Calculated properties

formula	space group	theory	remark	ΔE<sub>mix</sub> vs. R-3m V<sub>3</sub>Sb<sub>2</sub> and R-3m V<sub>3</sub>Bi<sub>2</sub> [meV atom⁻¹]
V<sub>3</sub>BiSb	#166	SCAN	doubtful: it includes the strain energy of another functional's geometry	23.54